First-principles data

[DFT (PBEsol)] 4-atom niobium cluster adsorbed on θ-TaN(0001) whose next N sites are all filled by NH (remark: an idealized termination; the same calculation in r2SCAN+rVV10 missed its lab check; reactions weren't searched for, so a lower one may exist): energy of the configuration with broken surface bonds relative to the lowest-energy intact one = -6.72 eV
[HSE06 ΔSCF on r2SCAN geometries] monoclinic HfO₂ (P2₁/c, no. 14), Nb dopant on a Hf site paired with a missing O atom, charge +1, on the O site with 4 Hf at 2.14 to 2.25 Å, atom: O with 1 Nb at 1.93 Å and 2 Hf at 2.13 to 2.19 Å, 1.9 Å from the defect (remark: such values missed their lab check): oxygen 1s core-electron binding energy minus its value at the same site in the defect-free lattice = 0.57 eV, ΔE_B(O 1s) relative to the perfect-crystal O site average = 0.31 eV